Simulation summary

Cu2PtNiAl4 [P4/mmm] by MACE-MPA-0 (machine-learned potential) → Voigt–Reuss–Hill shear modulus 35.73 GPa, Hill-averaged Young's modulus 99.65 GPa, single-crystal elastic constant C11 171.5 GPa, single-crystal elastic constant C12 157.7 GPa, single-crystal elastic constant C13 149.9 GPa, single-crystal elastic constant C33 162.0 GPa
V5MoFe4 [P4/mmm] by MACE-MPA-0 (machine-learned potential) → Voigt–Reuss–Hill shear modulus 69.74 GPa, Hill-averaged Young's modulus 187.6 GPa, single-crystal elastic constant C11 271.5 GPa, single-crystal elastic constant C12 174.7 GPa, single-crystal elastic constant C13 156.4 GPa, single-crystal elastic constant C33 295.2 GPa
Ba2HfS2Se2 [I4/mmm] by PET-OMat-S (machine-learned potential) → Voigt–Reuss–Hill shear modulus 27.02 GPa, Hill-averaged Young's modulus 69.13 GPa, single-crystal elastic constant C11 112.4 GPa, single-crystal elastic constant C12 28.48 GPa, single-crystal elastic constant C13 25.11 GPa, single-crystal elastic constant C33 90.50 GPa
Sc5SeS5 [C2/m] by PET-OMAD-S (machine-learned potential) → Voigt–Reuss–Hill shear modulus 52.18 GPa, Hill-averaged Young's modulus 129.0 GPa, Poisson's ratio (Hill) 0.236, polycrystalline longitudinal sound velocity 6.378 km s⁻¹, polycrystalline shear wave velocity 3.751 km s⁻¹, elastic Debye temperature θD 464.8 K
CdZn6O7 [C2] by PBEsol → Voigt–Reuss–Hill shear modulus 35.08 GPa, Hill-averaged Young's modulus 97.04 GPa, Poisson's ratio (Hill) 0.383
chalcopyrite CuBS2 by MACE-MPA-0 (machine-learned potential) → Voigt–Reuss–Hill shear modulus 47.43 GPa, Hill-averaged Young's modulus 124.0 GPa, single-crystal elastic constant C11 155.0 GPa, single-crystal elastic constant C12 83.87 GPa, single-crystal elastic constant C13 85.79 GPa, single-crystal elastic constant C33 143.4 GPa
Ag2BiInS4 [Pmn2_1] by PET-MAD-S 1.6 (machine-learned potential) → Voigt–Reuss–Hill shear modulus 8.56 GPa, Hill-averaged Young's modulus 23.90 GPa, Poisson's ratio (Hill) 0.397
InSnSb [P63mc] by PET-MAD-S 1.6 (machine-learned potential) → Voigt–Reuss–Hill shear modulus 16.83 GPa, Hill-averaged Young's modulus 42.45 GPa, single-crystal elastic constant C11 52.63 GPa, single-crystal elastic constant C12 24.08 GPa, single-crystal elastic constant C13 21.37 GPa, single-crystal elastic constant C33 34.84 GPa